compound & symmetry & case & method & calculated bandgap energy [eV] \\
\hline
hexagonal KYO2 (11-20) & No. 194 & film thickness 8.6 Å & N12-SX & 2.63 \\